Compound, Space group, Case, Theory, E_vac − E_F [eV]
(111)-oriented MgCu2-type BaRh2 surface, -, "top layer a half-occupied layer of Rh, then Ba", r2SCAN meta-GGA, 2.00
Sc3HfAl8, R3m, "(0001) surface, ending in 3 Al over Hf", r2SCAN meta-GGA, 4.23
(111)-oriented cubic LuCu5 surface, -, "top layer 3 Cu, then Cu", r2SCAN meta-GGA, 4.31
(40-1)-oriented monoclinic Bi3Se2S2 surface, #12, "top layer Bi, then S", r2SCAN+rVV10, 4.23